| formula | symmetry | system | functional | remark | result |
|---|---|---|---|---|---|
| ScCoC₂ | P4/nmm, No. 129 | - | MS-B86bl | - | density of states within about 0.2 eV of the Fermi energy 0.147 states/eV per atom |
| HfNi₆Si₆ | P6/mmm, No. 191 | (101̄1) slab, film thickness 3.7 Å | GGA-PBEsol | - | workfunction 5.0 eV |
| HgPF₆Br | P1, No. 1 | isolated sheet, number of layers: 2 | HSE06+D3 | - | mean nearest-neighbor separation 1.812 angstrom; vertical height h between the lowest and highest atoms 10.99 angstrom; mean interlayer distance 6.404 angstrom |
| Pb₅S₄Te | Immm, No. 71 | (0 1 0) slab, film thickness 12.1 Å | GGA-PBEsol | - | calculated bandgap 0.9 eV |
| CsRbNa₂Cu₂P₂ | Pm, No. 6 | - | GGA-PBEsol | - | mean atomic volume 27 Å³ per atom |
| La₂Ru₃CoGa₄ | C222, No. 21 | Ru-site Ir (site 2 of 3), on 1 of 9 sublattice sites | r²SCAN+SOC | doubtful: it includes the strain energy of another functional's geometry | substitution energy -1.0 eV |
| Sc₆ZnTe₂ | P6̄2m, No. 189 | (101̄0) slab, film thickness 20.0 Å | HISS | - | workfunction 3.3 eV |
| Zr₃As₂ | - | thin film exposing the (001) face, ca. 10 Å thick, outermost zirconium exchanged for titanium | HSE06 hybrid DFT | - | total magnetic moment per atom 0.2 μB/atom |
| SrPd2In | R-3m | (10-10) surface, 8.0 Å film | HSE12s+SOC | - | workfunction 3.2 eV |
| Sc₄Ge₂O | I4/mmm, No. 139 | (1 0 0) slab, film thickness 8.3 Å | r2SCAN meta-GGA | - | workfunction 3.2 eV |
| AgGeSiP₃ | Cm, No. 8 | (0 1 0) slab, film thickness 7.5 Å | r2SCAN meta-GGA | - | calculated minimum vertical band gap 0.517 eV |
| LiSrAs | Pnma, No. 62 | (0 1 0) slab, film thickness 6.7 Å | GGA-PBEsol | - | calculated minimum vertical band gap 1.041 eV |
| magnesium boron nitride | P6₃/m, No. 176 | neutral Mg vacancy defect, supercell size: 28 atoms, reference: pure elements | HSE06 hybrid DFT | - | defect formation enthalpy ΔH_f 5.2 eV |
| NaH3O2 | Pbca | - | HSE06+D3 | - | electron effective mass m* 0.49 m_0 |
| NaLiRaSnSe₄ | I4̄, No. 82 | - | MS-PBEl | - | formation enthalpy -1.2 eV per atom |
| Pt₂Pd₃Cu | P4/mmm, No. 123 | - | MACE-MPA-0 (machine-learned potential) | - | mean atomic volume 15 Å³ per atom |
| PbSn2S3 | P-3m1 | - | r²SCAN+rVV10 | - | calculated bandgap 0.0 eV |
| Ti2Nb2NiCu3 | Pmm2 | - | r2SCAN meta-GGA | - | calculated density 7.667 g/cm³; mean nearest-neighbor separation 2.555 angstrom; lattice parameter a 3.091 angstrom; cell parameter along the b axis 6.195 angstrom; unit-cell edge length c 6.004 angstrom; mean bond length at the Ti site for 14-fold coordination 2.864 angstrom |
| RuNiSi | - | (001) film, about 10 Å thick (on the ordered crystal's own axes) | mBEEF | - | density of states within about 0.2 eV of the Fermi energy 0.864 states/eV per atom |
| SnGe₂Si₅ | Pmm2, No. 25 | Ge-site C (site 2 of 2), on 1 of 8 sublattice sites | r2SCAN meta-GGA | - | lattice parameter a 3.921 angstrom; cell parameter along the b axis 3.936 angstrom; unit-cell edge length c 11.14 angstrom; average nearest-neighbor distance at the 4-coordinate dopant site 2.035 angstrom; relative change in volume per atom -3.986 % |
| ScZr₄In | Cmmm, No. 65 | (0 1 0) slab, film thickness 14.1 Å | r2SCAN meta-GGA | - | workfunction 3.9 eV |
| Hf₃P | Cmcm, No. 63 | (0 1 0) slab, film thickness 15.4 Å | WC | - | workfunction 3.5 eV |
| Y₂RhZn₆ | P3̄m1, No. 164 | (112̄0) slab, film thickness 11.1 Å | HSE12s | - | calculated bandgap 0.0 eV |
| WMoS₄ | - | neutral Mo vacancy defect in a sheet, supercell size: 24 atoms, reference: pure elements | HSE06 hybrid DFT | - | defect formation enthalpy ΔH_f 8.0 eV |
| ScAl5N6 | P31m | - | HLE16 | - | calculated minimum vertical band gap 4.318 eV |
| Ga₂AlN₂P | P3m1, No. 156 | neutral N vacancy defect (next to 3 Al and 1 Ga), supercell size: 24 atoms, reference: pure elements | WC | doubtful: it includes the strain energy of another functional's geometry | defect formation enthalpy ΔH_f 4.5 eV |
| Mg₂YCu₂Ge₂ | R3̄m, No. 166 | (112̄0) slab, film thickness 8.4 Å | r2SCAN meta-GGA | - | workfunction 3.9 eV |
| potassium polonide | Fm3̄m, No. 225 | (1 1 1) slab, film thickness 14.3 Å | r2SCAN meta-GGA | - | ionization potential (IP) 3.6 eV |
| MgZnSi₂O₆ | C2/c, No. 15 | (0 0 1) slab, film thickness 9.9 Å | SevenNet-l3i5 (machine-learned potential) | - | surface energy 1.1 J/m^2 |
| PdAu₂Sn₄ | C2/m, No. 12 | (1 1 0) slab, film thickness 11.7 Å | GGA-PBEsol | - | workfunction 4.4 eV |
| LaRh4Sn6 | I-42m | Pb substituting for Sn (site 1 of 2), 1 in 18 | GGA-PBEsol | - | density of states within about 0.4 eV of the Fermi energy 0.469 states/eV per atom |
| thallium manganese chloride | Pnma, No. 62 | (0 1 0) slab, film thickness 7.5 Å | optPBE-vdW | - | total magnetic moment per atom 1.0 μB/atom |